Calculated properties

G0W0@ωB97X-D3(BJ)//ωB97X-D3(BJ) run on gaseous RuCl(NH2), name: amidochlororuthenium (remark: not checked against measurements) finished: binding energy of occupied level 13 (counted from the highest, with levels of like energy grouped) = 13.0 eV, binding energy of occupied level 14 (counted from the highest, with levels of like energy grouped) = 14.2 eV, binding energy of occupied level 15 (counted from the highest, with levels of like energy grouped) = 15.1 eV, binding energy of occupied level 16 (counted from the highest, with levels of like energy grouped) = 16.5 eV, binding energy of occupied level 17 (counted from the highest, with levels of like energy grouped) = 16.9 eV, binding energy of occupied level 18 (counted from the highest, with levels of like energy grouped) = 23.8 eV
G0W0@ωB97X-D3(BJ)//ωB97X-D3(BJ) run on gaseous MoCpCl(CO)3, name: tricarbonylchloro(cyclopentadienyl)molybdenum (remark: not checked against measurements) finished: binding energy of occupied level 13 (counted from the highest, with levels of like energy grouped) = 15.7 eV, binding energy of occupied level 14 (counted from the highest, with levels of like energy grouped) = 16.2 eV, binding energy of occupied level 15 (counted from the highest, with levels of like energy grouped) = 18.5 eV, binding energy of occupied level 16 (counted from the highest, with levels of like energy grouped) = 18.6 eV, binding energy of occupied level 17 (counted from the highest, with levels of like energy grouped) = 18.8 eV, binding energy of occupied level 18 (counted from the highest, with levels of like energy grouped) = 18.9 eV
G0W0@ωB97X-D3(BJ)//ωB97X-D3(BJ) run on gaseous W(CO)5, name: pentacarbonyltungsten (remark: not checked against measurements) finished: binding energy of occupied level 13 (counted from the highest, with levels of like energy grouped) = 34.8 eV
G0W0@ωB97X-D3(BJ)//ωB97X-D3(BJ) run on gaseous HfCl3(NEtMe), name: trichloro(ethylmethylamido)hafnium (remark: not checked against measurements) finished: binding energy of occupied level 13 (counted from the highest, with levels of like energy grouped) = 15.5 eV, binding energy of occupied level 14 (counted from the highest, with levels of like energy grouped) = 16.4 eV, binding energy of occupied level 15 (counted from the highest, with levels of like energy grouped) = 16.9 eV, binding energy of occupied level 16 (counted from the highest, with levels of like energy grouped) = 19.9 eV, binding energy of occupied level 17 (counted from the highest, with levels of like energy grouped) = 22.4 eV, binding energy of occupied level 18 (counted from the highest, with levels of like energy grouped) = 24.4 eV
G0W0@ωB97X-D3(BJ)//ωB97X-D3(BJ) run on gaseous V(NCO)4, name: tetrakis(isocyanato)vanadium (remark: not checked against measurements) finished: binding energy of occupied level 13 (counted from the highest, with levels of like energy grouped) = 29.0 eV, binding energy of occupied level 14 (counted from the highest, with levels of like energy grouped) = 34.4 eV
G0W0@ωB97X-D3(BJ)//ωB97X-D3(BJ) run on gaseous IrBr3, name: iridium tribromide (remark: not checked against measurements) finished: binding energy of occupied level 13 (counted from the highest, with levels of like energy grouped) = 12.3 eV, binding energy of occupied level 14 (counted from the highest, with levels of like energy grouped) = 12.9 eV, binding energy of occupied level 15 (counted from the highest, with levels of like energy grouped) = 13.2 eV, binding energy of occupied level 16 (counted from the highest, with levels of like energy grouped) = 13.4 eV, binding energy of occupied level 17 (counted from the highest, with levels of like energy grouped) = 13.7 eV, binding energy of occupied level 18 (counted from the highest, with levels of like energy grouped) = 14.2 eV
G0W0@ωB97X-D3(BJ)//ωB97X-D3(BJ) run on gaseous SiCl2(NH2), name: amidodichlorosilicon (remark: not checked against measurements) finished: binding energy of occupied level 13 (counted from the highest, with levels of like energy grouped) = 17.7 eV, binding energy of occupied level 14 (counted from the highest, with levels of like energy grouped) = 17.9 eV, binding energy of occupied level 15 (counted from the highest, with levels of like energy grouped) = 25.2 eV, binding energy of occupied level 16 (counted from the highest, with levels of like energy grouped) = 25.7 eV, binding energy of occupied level 17 (counted from the highest, with levels of like energy grouped) = 27.7 eV
G0W0@ωB97X-D3(BJ)//ωB97X-D3(BJ) run on gaseous Ir(acac)(C2H4), name: (acetylacetonato)(ethylene)iridium (remark: not checked against measurements) finished: binding energy of occupied level 13 (counted from the highest, with levels of like energy grouped) = 14.1 eV, binding energy of occupied level 14 (counted from the highest, with levels of like energy grouped) = 14.4 eV, binding energy of occupied level 15 (counted from the highest, with levels of like energy grouped) = 14.5 eV, binding energy of occupied level 16 (counted from the highest, with levels of like energy grouped) = 14.7 eV, binding energy of occupied level 17 (counted from the highest, with levels of like energy grouped) = 15.1 eV, binding energy of occupied level 18 (counted from the highest, with levels of like energy grouped) = 15.4 eV
G0W0@ωB97X-D3(BJ)//ωB97X-D3(BJ) run on gaseous MoCl5(hmds), name: (bis(trimethylsilyl)amido)pentachloromolybdenum (remark: not checked against measurements) finished: binding energy of occupied level 13 (counted from the highest, with levels of like energy grouped) = 13.8 eV, binding energy of occupied level 14 (counted from the highest, with levels of like energy grouped) = 13.9 eV, binding energy of occupied level 15 (counted from the highest, with levels of like energy grouped) = 14.2 eV, binding energy of occupied level 16 (counted from the highest, with levels of like energy grouped) = 14.6 eV, binding energy of occupied level 17 (counted from the highest, with levels of like energy grouped) = 15.0 eV, binding energy of occupied level 18 (counted from the highest, with levels of like energy grouped) = 15.3 eV
G0W0@ωB97X-D3(BJ)//ωB97X-D3(BJ) run on gaseous nHexNH2, name: hexylamine finished: binding energy of occupied level 13 (counted from the highest, with levels of like energy grouped) = 16.4 eV, binding energy of occupied level 14 (counted from the highest, with levels of like energy grouped) = 16.8 eV, binding energy of occupied level 15 (counted from the highest, with levels of like energy grouped) = 19.3 eV, binding energy of occupied level 16 (counted from the highest, with levels of like energy grouped) = 19.5 eV
G0W0@ωB97X-D3(BJ)//ωB97X-D3(BJ) run on gaseous AlMe2(NMe3), name: dimethyl(trimethylamine)aluminium (remark: not checked against measurements) finished: binding energy of occupied level 13 (counted from the highest, with levels of like energy grouped) = 16.9 eV, binding energy of occupied level 14 (counted from the highest, with levels of like energy grouped) = 17.5 eV, binding energy of occupied level 15 (counted from the highest, with levels of like energy grouped) = 20.9 eV, binding energy of occupied level 16 (counted from the highest, with levels of like energy grouped) = 21.1 eV, binding energy of occupied level 17 (counted from the highest, with levels of like energy grouped) = 23.9 eV, binding energy of occupied level 18 (counted from the highest, with levels of like energy grouped) = 29.8 eV
G0W0@ωB97X-D3(BJ)//ωB97X-D3(BJ) run on gaseous SiCl2(NEtMe), name: dichloro(ethylmethylamido)silicon (remark: not checked against measurements) finished: binding energy of occupied level 13 (counted from the highest, with levels of like energy grouped) = 13.7 eV, binding energy of occupied level 14 (counted from the highest, with levels of like energy grouped) = 14.5 eV, binding energy of occupied level 15 (counted from the highest, with levels of like energy grouped) = 15.5 eV, binding energy of occupied level 16 (counted from the highest, with levels of like energy grouped) = 15.9 eV, binding energy of occupied level 17 (counted from the highest, with levels of like energy grouped) = 16.3 eV, binding energy of occupied level 18 (counted from the highest, with levels of like energy grouped) = 17.7 eV
G0W0@ωB97X-D3(BJ)//ωB97X-D3(BJ) run on gaseous InCl(OtBu), name: (tert-butoxo)chloroindium (remark: not checked against measurements) finished: binding energy of occupied level 13 (counted from the highest, with levels of like energy grouped) = 15.9 eV, binding energy of occupied level 14 (counted from the highest, with levels of like energy grouped) = 18.3 eV, binding energy of occupied level 15 (counted from the highest, with levels of like energy grouped) = 22.6 eV, binding energy of occupied level 16 (counted from the highest, with levels of like energy grouped) = 23.7 eV, binding energy of occupied level 17 (counted from the highest, with levels of like energy grouped) = 24.4 eV, binding energy of occupied level 18 (counted from the highest, with levels of like energy grouped) = 25.1 eV
G0W0@ωB97X-D3(BJ)//ωB97X-D3(BJ) run on gaseous CuCp2, name: bis(cyclopentadienyl)copper (remark: not checked against measurements) finished: binding energy of occupied level 13 (counted from the highest, with levels of like energy grouped) = 12.9 eV, binding energy of occupied level 14 (counted from the highest, with levels of like energy grouped) = 12.9 eV, binding energy of occupied level 15 (counted from the highest, with levels of like energy grouped) = 12.9 eV, binding energy of occupied level 16 (counted from the highest, with levels of like energy grouped) = 12.9 eV, binding energy of occupied level 17 (counted from the highest, with levels of like energy grouped) = 13.2 eV, binding energy of occupied level 18 (counted from the highest, with levels of like energy grouped) = 13.4 eV
G0W0@ωB97X-D3(BJ)//ωB97X-D3(BJ) run on gaseous HfCl4(NMe3), name: tetrachloro(trimethylamine)hafnium (remark: not checked against measurements) finished: binding energy of occupied level 13 (counted from the highest, with levels of like energy grouped) = 17.6 eV, binding energy of occupied level 14 (counted from the highest, with levels of like energy grouped) = 21.0 eV, binding energy of occupied level 15 (counted from the highest, with levels of like energy grouped) = 23.8 eV, binding energy of occupied level 16 (counted from the highest, with levels of like energy grouped) = 24.0 eV, binding energy of occupied level 17 (counted from the highest, with levels of like energy grouped) = 24.4 eV, binding energy of occupied level 18 (counted from the highest, with levels of like energy grouped) = 29.9 eV
G0W0@ωB97X-D3(BJ)//ωB97X-D3(BJ) run on gaseous TaF5(NMe3), name: pentafluoro(trimethylamine)tantalum (remark: not checked against measurements) finished: binding energy of occupied level 13 (counted from the highest, with levels of like energy grouped) = 16.3 eV, binding energy of occupied level 14 (counted from the highest, with levels of like energy grouped) = 16.6 eV, binding energy of occupied level 15 (counted from the highest, with levels of like energy grouped) = 16.9 eV, binding energy of occupied level 16 (counted from the highest, with levels of like energy grouped) = 17.1 eV, binding energy of occupied level 17 (counted from the highest, with levels of like energy grouped) = 17.3 eV, binding energy of occupied level 18 (counted from the highest, with levels of like energy grouped) = 17.3 eV
G0W0@ωB97X-D3(BJ)//ωB97X-D3(BJ) run on gaseous ZrF3(NMe2), name: (dimethylamido)trifluorozirconium (remark: not checked against measurements) finished: binding energy of occupied level 13 (counted from the highest, with levels of like energy grouped) = 23.6 eV, binding energy of occupied level 14 (counted from the highest, with levels of like energy grouped) = 27.9 eV, binding energy of occupied level 15 (counted from the highest, with levels of like energy grouped) = 34.4 eV, binding energy of occupied level 16 (counted from the highest, with levels of like energy grouped) = 35.4 eV, binding energy of occupied level 17 (counted from the highest, with levels of like energy grouped) = 38.6 eV, binding energy of occupied level 18 (counted from the highest, with levels of like energy grouped) = 39.5 eV
G0W0@ωB97X-D3(BJ)//ωB97X-D3(BJ) run on gaseous Hf(OiPr)4, name: tetraisopropoxohafnium (remark: not checked against measurements) finished: binding energy of occupied level 13 (counted from the highest, with levels of like energy grouped) = 19.2 eV, binding energy of occupied level 14 (counted from the highest, with levels of like energy grouped) = 22.3 eV, binding energy of occupied level 15 (counted from the highest, with levels of like energy grouped) = 24.1 eV, binding energy of occupied level 16 (counted from the highest, with levels of like energy grouped) = 29.7 eV
G0W0@ωB97X-D3(BJ)//ωB97X-D3(BJ) run on gaseous Mo(C4H6)(CO)3, name: (butadiene)tricarbonylmolybdenum (remark: not checked against measurements) finished: binding energy of occupied level 13 (counted from the highest, with levels of like energy grouped) = 17.3 eV, binding energy of occupied level 14 (counted from the highest, with levels of like energy grouped) = 17.7 eV, binding energy of occupied level 15 (counted from the highest, with levels of like energy grouped) = 18.3 eV, binding energy of occupied level 16 (counted from the highest, with levels of like energy grouped) = 18.5 eV, binding energy of occupied level 17 (counted from the highest, with levels of like energy grouped) = 21.1 eV, binding energy of occupied level 18 (counted from the highest, with levels of like energy grouped) = 23.6 eV
G0W0@ωB97X-D3(BJ)//ωB97X-D3(BJ) run on gaseous MnCp(CO)2(PF3), name: dicarbonyl(cyclopentadienyl)(trifluorophosphine)manganese (remark: not checked against measurements) finished: binding energy of occupied level 13 (counted from the highest, with levels of like energy grouped) = 15.8 eV, binding energy of occupied level 14 (counted from the highest, with levels of like energy grouped) = 17.1 eV, binding energy of occupied level 15 (counted from the highest, with levels of like energy grouped) = 18.2 eV, binding energy of occupied level 16 (counted from the highest, with levels of like energy grouped) = 18.3 eV, binding energy of occupied level 17 (counted from the highest, with levels of like energy grouped) = 18.4 eV, binding energy of occupied level 18 (counted from the highest, with levels of like energy grouped) = 18.8 eV
G0W0@ωB97X-D3(BJ)//ωB97X-D3(BJ) run on gaseous MoClI, name: chloroiodomolybdenum (remark: not checked against measurements) finished: binding energy of occupied level 13 (counted from the highest, with levels of like energy grouped) = 13.2 eV, binding energy of occupied level 14 (counted from the highest, with levels of like energy grouped) = 20.7 eV, binding energy of occupied level 15 (counted from the highest, with levels of like energy grouped) = 24.4 eV
G0W0@ωB97X-D3(BJ)//ωB97X-D3(BJ) run on gaseous RuO2Br, name: bromodioxoruthenium (remark: not checked against measurements) finished: binding energy of occupied level 13 (counted from the highest, with levels of like energy grouped) = 24.6 eV, binding energy of occupied level 14 (counted from the highest, with levels of like energy grouped) = 29.3 eV, binding energy of occupied level 15 (counted from the highest, with levels of like energy grouped) = 30.2 eV
G0W0@ωB97X-D3(BJ)//ωB97X-D3(BJ) run on gaseous As(NH2)(OtBu)2, name: aminobis(tert-butoxy)arsine finished: binding energy of occupied level 13 (counted from the highest, with levels of like energy grouped) = 15.3 eV, binding energy of occupied level 14 (counted from the highest, with levels of like energy grouped) = 15.7 eV, binding energy of occupied level 15 (counted from the highest, with levels of like energy grouped) = 15.9 eV, binding energy of occupied level 16 (counted from the highest, with levels of like energy grouped) = 16.5 eV, binding energy of occupied level 17 (counted from the highest, with levels of like energy grouped) = 17.4 eV, binding energy of occupied level 18 (counted from the highest, with levels of like energy grouped) = 18.3 eV
G0W0@ωB97X-D3(BJ)//ωB97X-D3(BJ) run on gaseous WF3(NH2), name: amidotrifluorotungsten (remark: not checked against measurements) finished: binding energy of occupied level 13 (counted from the highest, with levels of like energy grouped) = 36.1 eV, binding energy of occupied level 14 (counted from the highest, with levels of like energy grouped) = 37.2 eV
G0W0@ωB97X-D3(BJ)//ωB97X-D3(BJ) run on gaseous Hf(NH2)2(NMe2), name: diamido(dimethylamido)hafnium (remark: not checked against measurements) finished: binding energy of occupied level 13 (counted from the highest, with levels of like energy grouped) = 15.9 eV, binding energy of occupied level 14 (counted from the highest, with levels of like energy grouped) = 15.9 eV, binding energy of occupied level 15 (counted from the highest, with levels of like energy grouped) = 19.9 eV, binding energy of occupied level 16 (counted from the highest, with levels of like energy grouped) = 22.9 eV, binding energy of occupied level 17 (counted from the highest, with levels of like energy grouped) = 25.4 eV, binding energy of occupied level 18 (counted from the highest, with levels of like energy grouped) = 27.1 eV
G0W0@ωB97X-D3(BJ)//ωB97X-D3(BJ) run on gaseous NMe2, name: dimethylaminyl radical (remark: not checked against measurements) finished: binding energy of occupied level 13 (counted from the highest, with levels of like energy grouped) = 23.2 eV, binding energy of occupied level 14 (counted from the highest, with levels of like energy grouped) = 27.5 eV, binding energy of occupied level 15 (counted from the highest, with levels of like energy grouped) = 28.4 eV
G0W0@ωB97X-D3(BJ)//ωB97X-D3(BJ) run on gaseous Ir(Me-amd)(C2H4)2, name: (N,N'-dimethylacetamidinato)bis(ethylene)iridium (remark: not checked against measurements) finished: binding energy of occupied level 13 (counted from the highest, with levels of like energy grouped) = 14.3 eV, binding energy of occupied level 14 (counted from the highest, with levels of like energy grouped) = 14.6 eV, binding energy of occupied level 15 (counted from the highest, with levels of like energy grouped) = 14.8 eV, binding energy of occupied level 16 (counted from the highest, with levels of like energy grouped) = 15.8 eV, binding energy of occupied level 17 (counted from the highest, with levels of like energy grouped) = 16.4 eV, binding energy of occupied level 18 (counted from the highest, with levels of like energy grouped) = 17.4 eV
G0W0@ωB97X-D3(BJ)//ωB97X-D3(BJ) run on gaseous Si(nPr)(OMe), name: methoxo(propyl)silicon finished: binding energy of occupied level 13 (counted from the highest, with levels of like energy grouped) = 19.5 eV
G0W0@ωB97X-D3(BJ)//ωB97X-D3(BJ) run on gaseous TiCl3(OPh), name: trichloro(phenoxo)titanium (remark: not checked against measurements) finished: binding energy of occupied level 13 (counted from the highest, with levels of like energy grouped) = 13.5 eV, binding energy of occupied level 14 (counted from the highest, with levels of like energy grouped) = 13.5 eV, binding energy of occupied level 15 (counted from the highest, with levels of like energy grouped) = 14.9 eV, binding energy of occupied level 16 (counted from the highest, with levels of like energy grouped) = 15.1 eV, binding energy of occupied level 17 (counted from the highest, with levels of like energy grouped) = 15.5 eV, binding energy of occupied level 18 (counted from the highest, with levels of like energy grouped) = 16.2 eV
G0W0@ωB97X-D3(BJ)//ωB97X-D3(BJ) run on gaseous Mo(CO)4(N2), name: tetracarbonyl(dinitrogen)molybdenum (remark: not checked against measurements) finished: binding energy of occupied level 13 (counted from the highest, with levels of like energy grouped) = 20.1 eV, binding energy of occupied level 14 (counted from the highest, with levels of like energy grouped) = 33.9 eV, binding energy of occupied level 15 (counted from the highest, with levels of like energy grouped) = 34.7 eV, binding energy of occupied level 16 (counted from the highest, with levels of like energy grouped) = 35.2 eV
G0W0@ωB97X-D3(BJ)//ωB97X-D3(BJ) run on gaseous POBr2, name: dibromooxophosphorus (remark: not checked against measurements) finished: binding energy of occupied level 13 (counted from the highest, with levels of like energy grouped) = 15.1 eV, binding energy of occupied level 14 (counted from the highest, with levels of like energy grouped) = 15.2 eV, binding energy of occupied level 15 (counted from the highest, with levels of like energy grouped) = 18.5 eV, binding energy of occupied level 16 (counted from the highest, with levels of like energy grouped) = 19.1 eV, binding energy of occupied level 17 (counted from the highest, with levels of like energy grouped) = 25.0 eV, binding energy of occupied level 18 (counted from the highest, with levels of like energy grouped) = 25.8 eV
G0W0@ωB97X-D3(BJ)//ωB97X-D3(BJ) run on gaseous Ru(MeCp), name: (methylcyclopentadienyl)ruthenium (remark: not checked against measurements) finished: binding energy of occupied level 13 (counted from the highest, with levels of like energy grouped) = 13.8 eV, binding energy of occupied level 14 (counted from the highest, with levels of like energy grouped) = 14.4 eV, binding energy of occupied level 15 (counted from the highest, with levels of like energy grouped) = 14.5 eV, binding energy of occupied level 16 (counted from the highest, with levels of like energy grouped) = 16.5 eV, binding energy of occupied level 17 (counted from the highest, with levels of like energy grouped) = 17.4 eV, binding energy of occupied level 18 (counted from the highest, with levels of like energy grouped) = 17.8 eV